- isolated neutral Ni–Hg diatomic system, lowest electronic state found, relative to the separated-atom limit: scalar-relativistic r2SCAN (remark: not checked against measurements) interaction energy ΔE_int at 2.4 Å -0.461 eV
- product-side complex on the gas-phase pathway from MoO2Br2 + SiH(NH2)3 to MoH(O)2Br + SiBr(NH2)3, singlet; second reactant: a molecular model of a hydride on nitride; surface modeled: silicon nitride: ωB97X-D3(BJ) Mo-Br bond length (bond that breaks during the reaction) 4.98 Å, Mayer bond index of the Mo-Br bond that the reaction cleaves 0.00, Si-H bond length (bond that breaks during the reaction) 2.54 Å, Mayer bond index of the Si-H bond that the reaction cleaves 0.06, Mo–H separation for the bond created by the reaction 1.72 Å, Mayer bond order (MBO) of the Mo–H bond created during the reaction 0.85
- rutile-phase TiO2 with 3 scandium substituted for titanium and 1 interstitial scandium for every 12 formula units, lowest in energy of the arrangements tried, relaxed to σ_ij = 0, P1 space group, indexed on the ideal rutile cell with a ≤ b: GGA-PBEsol (remark: the same calculation in PBEsol on the r2SCAN+rVV10 structure missed its lab check; the rutile cell can't hold a distortion that may lower it) ε_∞,aa 5.61, optical dielectric constant along the b axis 5.93, cc component of the high-frequency dielectric tensor ε_∞ 6.57
- aqueous Si(SiH3)3-F, before any attack on the bond shown by the dash: ωB97M-V/SMD//B3LYP-D4 Si-F Wiberg bond order (bond to the leaving group) 0.59, intrinsic atomic orbital (IAO) charge on the Si center 0.55 e, intrinsic atomic orbital (IAO) charge of the departing fluorine -0.59 e, HOMO energy level (E_HOMO) -9.659 eV, LUMO level (possibly a diffuse orbital) 0.557 eV